Computed values

r²SCAN predicts that Ta4GeC3 in P63/mmc has a net magnetization of 0.00 μ_B/atom.
r²SCAN gives YMnBi2 in P-3m1 a net magnetization of 1.02 μ_B/atom.
r²SCAN gives tetragonal Heusler Rh2MnSb a net magnetization of 1.12 μ_B/atom.
r2SCAN+rVV10 gives KNbW6S14 in P-6 a net magnetization of 0.00 μ_B/atom.
r2SCAN+U predicts that CaNdNiTaO6 in P-1 (remark: 4f moments left out) has a net magnetization of 0.00 μ_B/atom.
HSE06 predicts that OI-hafnium oxide has a net magnetization of 0.00 μ_B/atom.
r2SCANh predicts that wurtzite-derived zinc silicon nitride has a net magnetization of 0.00 μ_B/atom.
r2SCAN+rVV10 gives CsYTe2 in R-3m a net magnetization of 0.00 μ_B/atom.
r2SCAN+rVV10 gives Au3NbTe4 in P-43m a net magnetization of 0.00 μ_B/atom.
r²SCAN gives Fe3CoB8 in Pm a net magnetization of 0.08 μ_B/atom.
r²SCAN predicts that CuAuGa2O4 in P-6m2 has a net magnetization of 0.00 μ_B/atom.
optB86b-vdW predicts that CsLiAl3SbTe4 in Pmm2 has a net magnetization of 0.00 μ_B/atom.
r2SCAN+rVV10 predicts that Cs3Li2CuTe3 in Cmme has a net magnetization of 0.00 μ_B/atom.
r²SCAN gives bismuth antimonate in P-1 a net magnetization of 0.00 μ_B/atom.
optB86b-vdW gives LuCuO2 in R-3m a net magnetization of 0.00 μ_B/atom.
r²SCAN gives Mg15Hf15VRuB64 in P6/mmm (remark: the magnetic order is undecided) a net magnetization of 0.01 μ_B/atom.
r²SCAN gives Ba5PbBi6O17F in P1 a net magnetization of 0.00 μ_B/atom.
HSE06+D3 predicts that Mn16O48AtCl15 in Pm has a net magnetization of 0.00 μ_B/atom.
HSE06 gives GaCr2VO6 in C2/c a net magnetization of 0.00 μ_B/atom.
r2SCAN+rVV10 predicts that GeS in Pmc21 has a net magnetization of 0.00 μ_B/atom.
r²SCAN predicts that Eu2HfN3 in P-3m1 (remark: the magnetic order is undecided) has a net magnetization of 2.17 μ_B/atom.
r²SCAN gives CsSc6Se8 in P2/m (remark: the magnetic order is undecided) a net magnetization of 0.03 μ_B/atom.
HSE06 predicts that NaLiBi2O6 in P21/c has a net magnetization of 0.00 μ_B/atom.
r²SCAN predicts that CuTi3S6 in P-31m has a net magnetization of 0.00 μ_B/atom.